Computed values

| crystal | space group | case | theory | result |
|---|---|---|---|---|
| IrPtSi2 | Pmn21 | under uniaxial strain of -0.75% in the [010] direction | GGA-PBEsol | maximum distance from Pt to its first-shell neighbors 2.988 Å; mean transverse normal strain 0.200 % |
| MgHfFe2Pt2 | Imm2 | -1% (001) biaxial strain | GGA-PBE | maximum distance from Pt to its first-shell neighbors 3.134 Å; lattice strain perpendicular to the (001) planes 0.999 % |
| PtCu5 | C2/m | under uniaxial strain of +1% in the [001] direction | r²SCAN | maximum distance from Pt to its first-shell neighbors 2.699 Å; mean transverse normal strain -0.410 % |
| PtNiGeSi | Pm | +2% (100) biaxial strain | GGA-PBEsol | maximum distance from Pt to its first-shell neighbors 2.909 Å; lattice strain perpendicular to the (100) planes -1.886 % |
| TiPtSiGe | Pmc21 | +1.5% biaxial strain in the (001) plane | r²SCAN | maximum distance from Pt to its first-shell neighbors 2.635 Å; lattice strain perpendicular to the (001) planes -1.676 % |
| PtNi3Ge2Si2 | Pm | +0.5% (100) biaxial strain | GGA-PBE | maximum distance from Pt to its first-shell neighbors 2.906 Å; lattice strain perpendicular to the (100) planes -0.491 % |
| PdPtGeSi | Pm | at 10 GPa | GGA-PBE | maximum distance from Pt to its first-shell neighbors 3.024 Å; dilatation ΔV/V -5.809 % |
| Pt3Zn3AlSn | Amm2 | at 3 GPa | GGA-PBE | maximum distance from Pt to its first-shell neighbors 3.045 Å; dilatation ΔV/V -2.161 % |
| TiPtSi | Pnma | -1.5% biaxial strain in the (001) plane | GGA-PBEsol | maximum distance from Pt to its first-shell neighbors 3.002 Å; lattice strain perpendicular to the (001) planes 1.194 % |
| PtPdSi2 | Pmc21 | -3% biaxial strain in the (001) plane | GGA-PBE | maximum distance from Pt to its first-shell neighbors 3.005 Å; lattice strain perpendicular to the (001) planes 3.507 % |
| Mo2PtAg | Pmm2 | +2% uniaxial strain along [001] | GGA-PBE | maximum distance from Pt to its first-shell neighbors 2.985 Å; mean transverse normal strain -0.482 % |
| Y3Pt2Ga9 | Immm | -0.5% biaxial strain in the (100) plane | GGA-PBE | maximum distance from Pt to its first-shell neighbors 2.646 Å; lattice strain perpendicular to the (100) planes 0.363 % |
| Pt3PdSi4 | Pm | under uniaxial strain of -1.5% in the [100] direction | GGA-PBEsol | maximum distance from Pt to its first-shell neighbors 2.919 Å; mean transverse normal strain 0.486 % |
| Pt3PdGeSi3 | Pm | +1% uniaxial strain along [010] | r²SCAN | maximum distance from Pt to its first-shell neighbors 3.021 Å; mean transverse normal strain -0.345 % |
| Pt2Pd2GeSi3 | Pm | under uniaxial strain of -1.5% in the [010] direction | GGA-PBEsol | maximum distance from Pt to its first-shell neighbors 2.963 Å; mean transverse normal strain 0.635 % |
| Cs2Pt3S2Se2 | Fmm2 | - | GGA-PBEsol | maximum distance from Pt to its first-shell neighbors 2.465 Å |